Calculations on tetragonal P42/nmc HfO2 with Ba and Nb substituting 6.25% and 12.5% of the cations, respectively (unstressed, disorder represented by a single Hf26Nb4Ba2O64 quasirandom cell) with r2SCAN+rVV10 (remark: the tetragonal cell is distorted, and is tetragonal only on average; the cell is held, and may deform if free) yield a Z*(Nb), mean of 6.08 e, a Z*(Hf), mean of 5.25 e, a Z*(Ba), mean of 2.91 e and a Z*(O), mean of -2.61 e.